Calculated properties

We ran PBE+D3(BJ) on Sb2STe2 in R3m (at 6 GPa) and found that its lattice constant a is 4.023 Å, its lattice constant c is 27.52 Å, its density is 6.857 g/cm³, its mean distance to the nearest neighbour is 2.841 Å, its shortest distance from Sb to its first shell of neighbours is 2.687 Å and its longest distance from Sb to its first shell of neighbours is 3.119 Å.
We ran PBE on HfZrNiP in P21/m and found that its lattice constant a is 5.237 Å, its lattice constant b is 3.617 Å, its lattice constant c is 7.441 Å, its density is 9.024 g/cm³, its mean distance to the nearest neighbour is 2.495 Å and its β of the conventional cell is 110.2 °.
When CrCdSTe in P3m1 (+1% uniaxial strain along [1-100]) is calculated with PBEsol, the lattice constant a is 3.837 Å, the lattice constant c is 6.675 Å, the density is 6.364 g/cm³, the mean distance to the nearest neighbour is 2.634 Å, the shortest distance from Te to its first shell of neighbours is 2.728 Å and the longest distance from Te to its first shell of neighbours is 3.072 Å.
We ran r2SCAN on ordered In0.4Ga0.4Al0.2P in R3m (-3.6% biaxial strain in the (0001) plane) and found that its lattice constant a is 3.838 Å, its lattice constant c is 49.92 Å, its density is 4.308 g/cm³, its mean distance to the nearest neighbour is 2.383 Å, its shortest distance from Al to its first shell of neighbours is 2.356 Å and its longest distance from Al to its first shell of neighbours is 2.363 Å.